Simulation summary

Within HSE06 + SOC, holes in Li2ZrTeO6 (#146) is found to have a Seebeck coefficient (1e+18 cm⁻³ doping, 300 K) of 774 μV/K, a Seebeck coefficient (1e+19 cm⁻³ doping, 300 K) of 575 μV/K, a Seebeck coefficient (1e+20 cm⁻³ doping, 300 K) of 377 μV/K and a Seebeck coefficient (1e+21 cm⁻³ doping, 300 K) of 183 μV/K. Holes in Cs2TeOF4 (Cmcm) was studied in r²SCAN + SOC (remark: The holes are so heavy that they may hop rather than move in bands, which the calculation assumes), where its Seebeck coefficient (1e+18 cm⁻³ doping, 900 K) equals 899 μV/K, its Seebeck coefficient (1e+19 cm⁻³ doping, 900 K) equals 701 μV/K, its Seebeck coefficient (1e+20 cm⁻³ doping, 900 K) equals 502 μV/K and its Seebeck coefficient (1e+21 cm⁻³ doping, 900 K) equals 302 μV/K.